PbRu3O8 (space group Cmmm, No. 65) by optB86b-vdW -> density of states within about 0.4 eV of the Fermi level 0.625 states/eV per atom
indium sesquitelluride (space group R-3m, No. 166), Te-site As (6-fold site), 1 in 21 by PBE+D3(BJ) -> density of states within about 0.4 eV of the Fermi level 0.367 states/eV per atom
ordered W0.2Mo0.8 (space group C2/m, No. 12), Mo-site Ta (next to 6 Mo and 2 W), 3.57% Ta by PBE -> density of states within about 0.4 eV of the Fermi level 0.594 states/eV per atom
W4SnMo3S16 (space group P-6m2, No. 187) by PBE+D3(BJ) -> density of states within about 0.4 eV of the Fermi level 0.235 states/eV per atom, energy of mixing from WMoS4 and WSnS4 in the P-6m2 structure 94.72 meV/atom
Ba10InAl10Bi (space group Pmm2, No. 25) by PBE -> density of states within about 0.4 eV of the Fermi level 0.528 states/eV per atom
Au3In3Sb2 (space group Pmm2, No. 25) by PBE -> density of states within about 0.4 eV of the Fermi level 0.403 states/eV per atom
HfTiV2Si8 (space group Cm, No. 8) by PBE -> density of states within about 0.4 eV of the Fermi level 0.509 states/eV per atom, energy of mixing from TiVSi4 and HfVSi4 in the Amm2 structure 10.41 meV/atom
Pt2PbO4 (space group P-1), Sn substituting for Pt (site 3 of 4), 1 in 8 by r2SCAN -> density of states within about 0.4 eV of the Fermi level 0.168 states/eV per atom
Al2PBi (space group R-3m, No. 166), Al-site Hf, under -1.2% of biaxial strain in the (0001) plane, 12.5% Hf by PBE -> density of states within about 0.4 eV of the Fermi level 0.450 states/eV per atom
elemental antimony (space group C2/m, No. 12), under -1% of biaxial strain in the (10-10) plane by PBE+SOC (remark: doubtful) -> density of states within about 0.4 eV of the Fermi level 0.169 states/eV per atom
ordered Zn0.25Cd0.75O (space group Pm-3m, No. 221) by PBE -> density of states within about 0.4 eV of the Fermi level 0.048 states/eV per atom, shear modulus (Hill average) 47.11 GPa, Young's modulus (Hill average) 126.4 GPa, Poisson's ratio (Hill average) 0.342, longitudinal speed of sound in a polycrystal 5.118 km/s, transverse speed of sound in a polycrystal 2.510 km/s
B20 nickel monosilicide (space group P2_13, No. 198), Ni-site Cu, 25% Cu by LDA -> density of states within about 0.4 eV of the Fermi level 0.426 states/eV per atom
YRu3B2 (space group P6/mmm, No. 191), B-site C, 16.7% C by rev-vdW-DF2 -> density of states within about 0.4 eV of the Fermi level 0.622 states/eV per atom
Mn2Pt3Ni3 (space group P4mm, No. 99), neutral antisite Ni on the Pt sublattice (next to 4 Mn, 4 Ni and 4 Pt), 32-atom cell by PBEsol -> density of states within about 0.4 eV of the Fermi level 0.929 states/eV per atom, spin polarisation near the Fermi level 11.35 %, net spin moment of the cell 37.37 μB, largest spin moment on one atom 3.391 μB
α-molybdenum diboride by WC -> density of states within about 0.4 eV of the Fermi level 0.501 states/eV per atom
ordered Ge0.2Sn0.8 (space group C2/m, No. 12) by PBEsol -> density of states within about 0.4 eV of the Fermi level 0.109 states/eV per atom
TaSi3Ge4 (space group P-43m, No. 215) by PBE (remark: doubtful) -> density of states within about 0.4 eV of the Fermi level 0.373 states/eV per atom
double perovskite Ba2CaIrO6, Ba-site La, 1 in 6 by LDA (remark: doubtful) -> density of states within about 0.4 eV of the Fermi level 0.648 states/eV per atom
Zr2V3Fe (space group R-3m), Sc substituting for Zr, 12.5% Sc by LDA -> density of states within about 0.4 eV of the Fermi level 1.001 states/eV per atom
AgCuAu3Sn3 (space group Pm, No. 6) by r2SCAN -> density of states within about 0.4 eV of the Fermi level 0.375 states/eV per atom
Au2InGa2 (space group P6_3/mmc, No. 194), In-site Al, 1 in 6 by PBE -> density of states within about 0.4 eV of the Fermi level 0.351 states/eV per atom
GaAl2As3 (space group C2/m, No. 12), Al-site Be, 1 in 10 by PBEsol -> density of states within about 0.4 eV of the Fermi level 0.434 states/eV per atom
TaIn3 (space group Fm-3m, No. 225) by revPBE -> density of states within about 0.4 eV of the Fermi level 1.204 states/eV per atom
ordered Hf0.25Ti0.75Si (space group Pmmm, No. 47) by PBE -> density of states within about 0.4 eV of the Fermi level 0.590 states/eV per atom
delta-molybdenum mononitride (space group P6_3mc, No. 186) by revPBE -> density of states within about 0.4 eV of the Fermi level 0.406 states/eV per atom
VWN2 (space group Pmm2, No. 25), vanadium-site Ti, 1 in 8 by revPBE -> density of states within about 0.4 eV of the Fermi level 0.412 states/eV per atom
CsCl-type MgRh, neutral missing Mg atom, 32-atom cell by PBE -> density of states within about 0.4 eV of the Fermi level 0.808 states/eV per atom
PdCo6AgIn4 (space group Pmm2, No. 25) by PBEsol -> density of states within about 0.4 eV of the Fermi level 1.141 states/eV per atom, spin polarisation near the Fermi level -53.80 %, largest spin moment on one atom 1.515 μB
LiLaIn6 (space group P4/mmm) by PBE -> density of states within about 0.4 eV of the Fermi level 0.470 states/eV per atom
RuNiSi (space group Pm, No. 6), neutral missing Si atom (site 2 of 4), 24-atom cell by r2SCAN -> density of states within about 0.4 eV of the Fermi level 0.753 states/eV per atom
TiHfNbC3 (space group P3m1, No. 156), Hf-site Zr, 25% Zr by PBEsol -> density of states within about 0.4 eV of the Fermi level 0.267 states/eV per atom
zirconium disilicide (space group Fddd, No. 70), Si-site Ge, 1 in 24 by r2SCAN -> density of states within about 0.4 eV of the Fermi level 0.324 states/eV per atom